Zr8Ge2C3N3 in P-3m1, No. 164 by r²SCAN -> ε_2 at 3 eV excluding the intraband (Drude) term 10, ε_2 at 5 eV excluding the intraband (Drude) term 7.6
Ga5NiLu3 in P-62m, No. 189 by r²SCAN -> ε_2 at 0.5 eV excluding the intraband (Drude) term 33, ε_2 at 0.75 eV excluding the intraband (Drude) term 29, ε_2 at 1 eV excluding the intraband (Drude) term 26, ε_2 at 1.25 eV excluding the intraband (Drude) term 22, ε_2 at 1.5 eV excluding the intraband (Drude) term 25, ε_2 at 2 eV excluding the intraband (Drude) term 26
ScYS2 in R-3m, No. 166 by r²SCAN -> ε_2 at 0.5 eV excluding the intraband (Drude) term 16, ε_2 at 0.75 eV excluding the intraband (Drude) term 4.8, ε_2 at 1 eV excluding the intraband (Drude) term 2.7, ε_2 at 1.25 eV excluding the intraband (Drude) term 2.0, ε_2 at 1.5 eV excluding the intraband (Drude) term 1.8, ε_2 at 2 eV excluding the intraband (Drude) term 1.5
MnCaAs2 in P4/nmm, No. 129 by r²SCAN -> ε_2 at 3 eV excluding the intraband (Drude) term 9.0, ε_2 at 5 eV excluding the intraband (Drude) term 9.0
Ta6GaSb in Pm-3 by r²SCAN -> ε_2 at 3 eV excluding the intraband (Drude) term 18, ε_2 at 5 eV excluding the intraband (Drude) term 13
HfZr2IrAg2Al3 in Amm2 by r²SCAN -> ε_2 at 0.5 eV excluding the intraband (Drude) term 46, ε_2 at 0.75 eV excluding the intraband (Drude) term 31, ε_2 at 1 eV excluding the intraband (Drude) term 30, ε_2 at 1.25 eV excluding the intraband (Drude) term 28, ε_2 at 1.5 eV excluding the intraband (Drude) term 24, ε_2 at 2 eV excluding the intraband (Drude) term 15
Zn2CuPdSr in Imm2, No. 44 by r²SCAN -> ε_2 at 0.5 eV excluding the intraband (Drude) term 48, ε_2 at 0.75 eV excluding the intraband (Drude) term 46, ε_2 at 1 eV excluding the intraband (Drude) term 31, ε_2 at 1.25 eV excluding the intraband (Drude) term 34, ε_2 at 1.5 eV excluding the intraband (Drude) term 19, ε_2 at 2 eV excluding the intraband (Drude) term 11
SrPt2SbAs in P4/nmm by r²SCAN -> ε_2 at 0.5 eV excluding the intraband (Drude) term 50, ε_2 at 0.75 eV excluding the intraband (Drude) term 35, ε_2 at 1 eV excluding the intraband (Drude) term 29, ε_2 at 1.25 eV excluding the intraband (Drude) term 24, ε_2 at 1.5 eV excluding the intraband (Drude) term 24, ε_2 at 2 eV excluding the intraband (Drude) term 11
IrRuYbGe2 in I-4m2, No. 119 by r²SCAN -> ε_2 at 0.5 eV excluding the intraband (Drude) term 50, ε_2 at 0.75 eV excluding the intraband (Drude) term 31, ε_2 at 1 eV excluding the intraband (Drude) term 19, ε_2 at 1.25 eV excluding the intraband (Drude) term 15, ε_2 at 1.5 eV excluding the intraband (Drude) term 15, ε_2 at 2 eV excluding the intraband (Drude) term 15
CrMo4W5 in P4/mmm, No. 123 by r²SCAN -> ε_2 at 3 eV excluding the intraband (Drude) term 24, ε_2 at 5 eV excluding the intraband (Drude) term 24
Ga2Zn5Ca in Immm, No. 71 by r²SCAN -> ε_2 at 3 eV excluding the intraband (Drude) term 21, ε_2 at 5 eV excluding the intraband (Drude) term 4.9
GaZr4N2 in Cmcm, No. 63 by r²SCAN -> ε_2 at 0.5 eV excluding the intraband (Drude) term 45, ε_2 at 0.75 eV excluding the intraband (Drude) term 35, ε_2 at 1 eV excluding the intraband (Drude) term 31, ε_2 at 1.25 eV excluding the intraband (Drude) term 26, ε_2 at 1.5 eV excluding the intraband (Drude) term 22, ε_2 at 2 eV excluding the intraband (Drude) term 17
TaCuCa2O6 in P21/m, No. 11 by r²SCAN -> ε_2 at 3 eV excluding the intraband (Drude) term 1.6, ε_2 at 5 eV excluding the intraband (Drude) term 2.4
Al2Ni3 in P4/mmm, No. 123 by r²SCAN -> ε_2 at 0.5 eV excluding the intraband (Drude) term 89, ε_2 at 0.75 eV excluding the intraband (Drude) term 41, ε_2 at 1 eV excluding the intraband (Drude) term 23, ε_2 at 1.25 eV excluding the intraband (Drude) term 18, ε_2 at 1.5 eV excluding the intraband (Drude) term 15, ε_2 at 2 eV excluding the intraband (Drude) term 11
Cu3Rh4Sb in I4/mmm, No. 139 by r²SCAN -> ε_2 at 0.5 eV excluding the intraband (Drude) term 68, ε_2 at 0.75 eV excluding the intraband (Drude) term 35, ε_2 at 1 eV excluding the intraband (Drude) term 29, ε_2 at 1.25 eV excluding the intraband (Drude) term 25, ε_2 at 1.5 eV excluding the intraband (Drude) term 23, ε_2 at 2 eV excluding the intraband (Drude) term 22
TaTiN in P4/mmm, No. 123 by r²SCAN -> ε_2 at 0.5 eV excluding the intraband (Drude) term 50, ε_2 at 0.75 eV excluding the intraband (Drude) term 40, ε_2 at 1 eV excluding the intraband (Drude) term 33, ε_2 at 1.25 eV excluding the intraband (Drude) term 29, ε_2 at 1.5 eV excluding the intraband (Drude) term 22, ε_2 at 2 eV excluding the intraband (Drude) term 19
Cu2Au4Zn5 in P2/m by r²SCAN -> ε_2 at 3 eV excluding the intraband (Drude) term 9.4, ε_2 at 5 eV excluding the intraband (Drude) term 5.0
La2Ir2Ge in C2/c by r²SCAN -> ε_2 at 0.5 eV excluding the intraband (Drude) term 55, ε_2 at 0.75 eV excluding the intraband (Drude) term 38, ε_2 at 1 eV excluding the intraband (Drude) term 33, ε_2 at 1.25 eV excluding the intraband (Drude) term 27, ε_2 at 1.5 eV excluding the intraband (Drude) term 23, ε_2 at 2 eV excluding the intraband (Drude) term 18
Pd12Ag3Al in P4/mmm by r²SCAN -> ε_2 at 0.5 eV excluding the intraband (Drude) term 77, ε_2 at 0.75 eV excluding the intraband (Drude) term 41, ε_2 at 1 eV excluding the intraband (Drude) term 31, ε_2 at 1.25 eV excluding the intraband (Drude) term 25, ε_2 at 1.5 eV excluding the intraband (Drude) term 22, ε_2 at 2 eV excluding the intraband (Drude) term 16
Cu5Y in F-43m, No. 216 by r²SCAN -> ε_2 at 3 eV excluding the intraband (Drude) term 9.5, ε_2 at 5 eV excluding the intraband (Drude) term 8.2
Ag7Zn2Ga3 in P2/m by r²SCAN -> ε_2 at 3 eV excluding the intraband (Drude) term 7.2, ε_2 at 5 eV excluding the intraband (Drude) term 3.5
Bi4CuNi2 in Cmcm, No. 63 by r2SCAN+rVV10 -> ε_2 at 3 eV excluding the intraband (Drude) term 17, ε_2 at 5 eV excluding the intraband (Drude) term 8.9
Mg4RhIrSi2 in P-6m2 by r²SCAN -> ε_2 at 3 eV excluding the intraband (Drude) term 9.7, ε_2 at 5 eV excluding the intraband (Drude) term 8.0
La4Pt3Ga16 in P4/mmm by r²SCAN -> ε_2 at 3 eV excluding the intraband (Drude) term 16, ε_2 at 5 eV excluding the intraband (Drude) term 9.3